Computed values

gas-phase dissociative ionization e⁻ + Sb(vinyl)2 → Sb(vinyl)⁺ + C2H3 + 2 e⁻ by PBE0-D3(BJ)//ωB97X-D3(BJ) (remark: not checked against measurements) => 0 K thermochemical threshold energy 10.55 eV
clean Ru(0001), reaction Ru(dmbd)(CO)3 → Ru(dmbd)(CO)2* + CO* (Ru(dmbd)(CO)3 = tricarbonyl(2,3-dimethylbutadiene)ruthenium) at a full inhibitor layer of aniline (bound by aniline → C6H6N* + ½ H2; 1.9 per nm²), in-plane cell area 1.57 nm², pressure of the gas 10 Pa by transition-state theory on optB88-vdW//r2SCAN+rVV10 (remark: not checked against measurements; from a constrained structure, not a true saddle; the rate leaves out the wait in a deeper state, so may be far too fast; the top may be a constrained point on the way into the layer; with estimated vibrations) => lg(k/s⁻¹) for the reaction starting from the adsorbed state, 250 °C 7.6
(111) surface of Al by PBEsol => E_vac − EF 4.09 eV
amorphous 1:1:2 indium-gallium-zinc oxide, O atom (bonded to 1 In, 1 Ga and 1 Zn; 3.78 Å from the defect) at interstitial H (charge -1; as a hydroxyl; nearest metals Ga at 2.4 Å, In at 2.6 Å, Zn at 2.9 Å, Ga at 3.1 Å and Ga at 3.3 Å) by r2SCAN (remark: not checked against measurements; a learned potential made the glass; metals trap two of the electrons, and in HSE06 such forms are almost never as stable as charge +1; includes a lasting rearrangement of the glass; without the cell's charged background, about 0.2 eV higher per unit of positive charge; with the core hole its sign may differ) => O 1s XPS binding energy shift (initial-state approximation) referenced to the mean of all O sites in the defect-free film 0.06 eV, initial-state chemical shift of the O 1s XPS binding energy from the same atom's defect-free value 0.28 eV
gas-phase reaction MoO2Br2 + SiH3OH → MoO2(OSiH3)Br + HBr, second reactant: a molecular model of a lone silanol, in its smallest model; surface modeled: silica by transition-state theory with Eckart tunneling on ωB97M-V//ωB97X-D3(BJ) (remark: not checked against measurements) => log10 per-collision reaction probability (HPL, 100 °C) -10.6, log10 per-collision reaction probability (HPL, 200 °C) -9.5, log10 per-collision reaction probability (HPL, 300 °C) -8.8, log10 per-collision reaction probability (HPL, 400 °C) -8.3
beta-Si3N4 (P63/m), interstitial Al by HSE06 (remark: a lower state may be missing; the guest may have taken a host atom's site; this method missed its lab check on levels) => ZPL energy for hole capture by the 0 charge state 3.11 eV, reorganisation energy λ for hole capture by a centre of charge 0 1.03 eV, average vibrational quantum for hole capture by a center of charge 0 53 meV, lower limit on the Huang–Rhys factor for hole capture by a center of charge 0 19.3, crossing-point barrier for nonradiative multiphonon hole capture by the center in charge state 0 1.04 eV, luminescence peak if a centre of charge 0 captures a hole radiatively 2.08 eV
reaction 10 TaN(s) + N2H4(g) → 2 Ta5N6(s) + 2 H2(g) by rev-vdW-DF2 (remark: not checked against measurements) => electronic reaction energy ΔEr -1.92 eV, thermodynamic driving force as ΔG of reaction at 200 °C, each gas at 1 bar -3.01 eV, thermodynamic driving force as ΔG of reaction at 300 °C, each gas at 1 bar -3.12 eV, thermodynamic driving force as ΔG of reaction at 400 °C, each gas at 1 bar -3.24 eV
the aqueous cleavage of the W-O bond of WO2(OH)-OWO2OH (a cluster model of WO3) by water (helped by NH3), 3 further explicit waters, etchant at 1 mol/L, hydrolysis by r2SCAN-D4/SMD//B3LYP-D4 (remark: this method missed its lab check; the metal has fewer neighbors than in many solids, so may react far more easily than its film; the metal may hold too few waters; ωB97M-V's barriers on metals are below measured ones; forms with a further bridge, which can be much lower, were left out) => Gibbs free energy barrier at 25 °C (largest rise from the reactants or any preceding minimum) 42.8 kJ mol⁻¹, log10(k_Eyring/s⁻¹) per bond at 25 °C with 1 mol/L etchant 5.3
4H-silicon carbide (P6₃mc), Cᵢ, 4H host, defect with charge +2 and Cs point-group symmetry by r2SCAN => carbon–carbon bond distance in the defect centre 1.266 Å, total magnetic moment (spin contribution) 0 μ_B
amorphous 3:1:1 indium-gallium-zinc oxide, O atom (bonded to 2 In, 1 Ga and 1 Zn; 3.92 Å from the defect) at interstitial H (charge -1; as H on metal; nearest metals In at 1.9 Å, In at 2.1 Å, In at 2.9 Å, In at 3.2 Å and In at 3.7 Å) by LAK on r2SCAN geometries (remark: such values missed their lab check; a learned potential made the glass; usually not the lowest form at this charge; includes a lasting rearrangement of the glass) => ¹⁷O quadrupole coupling C_Q (eQV_zz/h) 2.89 MHz
aniline adsorbed on bare bixbyite In2O3(111), molecular adsorption, coverage 0.56 nm⁻² by rev-vdW-DF2//r2SCAN+rVV10 => E_ads (negative for stable adsorption) -1.46 eV
silicon and tin co-doped tetragonal-phase HfO₂ (P42/nmc), at 3.12% and 3.12% of cation sites, respectively, cell and ions relaxed to zero stress, single Hf₃₀SiSnO₆₄ SQS cell by r2SCAN (remark: not checked against measurements; the tetragonal cell is distorted, and is tetragonal only on average) => shortest cell edge in the pseudocubic setting 5.055 Å, intermediate pseudocubic lattice constant 5.069 Å, longest cell edge in the pseudocubic setting 5.215 Å
free pair of neutral argon and scandium atoms, lowest-energy state found, classical scattering from the repulsive branch, as a function of c.m. collision energy by scalar-relativistic CCSD(T) (remark: not checked against measurements) => σMT(E = 100 eV) 3.62 Å², σMT(E = 300 eV) 2.01 Å², σMT(E = 1000 eV) 0.940 Å², σMT(E = 3000 eV) 0.413 Å²
InP:Si (F-43m, N_Si = 6.1×10²⁰ cm⁻³, 3.12% of P sites), periodically arranged neutral impurities, cell dimensions from r2SCAN+rVV10 for the undoped crystal, no spin-orbit interaction by r2SCAN (remark: the same calculation in HSE06 missed its lab check) => calculated ΔEg on doping (host-like band edges) -0.058 eV
Co/Si-terminated CoSi(100) slab with Br substituted for one of its top-layer Si atoms, Br shifts off the site during geometry optimization by r2SCAN+rVV10 on rescaled rev-vdW-DF2 geometries (remark: the same calculation in rev-vdW-DF2 missed its lab check on pure metals; the slab may have a lower magnetic state) => segregation energy E_seg with respect to the same type of site at a depth of 4.4 Å (negative if this site is favoured) -5.75 eV
interface in the body-centred cubic W(110)/CsCl-type NiAl(110) stack, stacking from bottom to top, 6:4 coincidence cell, strain ≤ 2.2%, close-packed rows rotated by 16° from one crystal to the next by LAK + Landauer transport (remark: the same calculation in r2SCAN missed its lab check on sharp joins of pure metals; an idealized interface) => Sharvin-corrected specific resistance 2.80 fΩ m², average reflection probability R for electrons incident from the lower W side 63.9 %, mean electron reflection probability for incidence from the upper NiAl 76.2 %, G/A (Landauer) 0.2504 ×10¹⁵ S/m²
the reaction C2H4* → 2 CH2* on Cu(111) by RPBE//rev-vdW-DF2 (remark: not checked against measurements) => reaction energy with each species adsorbed separately 1.90 eV
P substituting for Al at the coincidence interface of Al3Sc(111) with Ta-terminated WC-type TaN(0001), one solute atom per 0.87 nm², matched at 1:4 surface cells, rotated by 0°, TaN strained by -1.6% and -1.6% by r2SCAN (remark: not checked against measurements; an idealized interface, with no sites tried inside the TaN; the host has moments that may be an artifact; the conductor would break within itself first) => energy change on moving a substitutional solute atom from bulk Al₃Sc to the TaN fracture surface -1.82 eV
free pair of neutral beryllium and rhenium atoms, lowest-energy state found, zero impact parameter, as a function of c.m. collision energy by scalar-relativistic ωB97M-V (remark: not checked against measurements; lacks spin-orbit coupling, which matters here) => turning-point distance for a collision energy of 1 eV 1.770 Å, turning-point distance for a collision energy of 3 eV 1.554 Å, turning-point distance for a collision energy of 10 eV 1.293 Å, turning-point distance for a collision energy of 30 eV 1.045 Å, turning-point distance for a collision energy of 100 eV 0.793 Å
polar orthorhombic (Pca21) Hf₀.₅Zr₀.₅O₂ with Ca on 3.12% of the cation sites and compensating vacancies on 1.56% of the O sites, film orientation (111), biaxial strain +2%, alloy model: one Zr₁₆Hf₁₅CaO₆₃ SQS, domain state: single, tensor axes: 1 = long axis, 3 = P direction from the fluorite reference by r2SCAN+rVV10 => clamped-ion piezoelectric constant e33 0.58 C/m², piezoelectric tensor component e33, internal-displacement contribution -1.78 C/m², C33 (clamped-ion) 414 GPa
substitutional Nb on one Si site 4.6 Å below the Si-terminated NiSi₂(111) surface by RPBE on rescaled rev-vdW-DF2 geometries (remark: the same calculation in rev-vdW-DF2 missed its lab check on pure metals) => substitution energy E_sub (Nb on the Si site, elemental solid reference states) 0.60 eV
gaseous TiCl3(OH)⁻, doublet, anion of: trichloro(hydroxo)titanium by ωB97X-D3(BJ) => maximum Cl-Ti-O angle 118 degrees
Si (silicon) (Fd3̄m), interstitial Al at the 30° Shockley partial, Burgers vector 1/6⟨112⟩, line along ⟨110⟩, glide plane (111), core structure: glide set, with its core atoms paired along the line, one defect per 15.4 Å of line by r2SCAN (remark: this method missed its lab check) => binding energy to the dislocation (positive = attractive) at a Fermi level 0.14 eV above the VBM 1.16 eV, binding energy to the dislocation (positive = attractive) at a Fermi level 0.73 eV above the VBM 1.29 eV
SiH₃ on an a-SiO₂ surface with an OH density of 4.1 nm⁻², molecular adsorption, coverage 0.69 nm⁻² by r2SCAN+rVV10 (remark: this method missed its lab check; one small patch, and a learned potential made the glass; the surface is metastable, as it has a lower form) => E_ads (negative for stable adsorption) -0.34 eV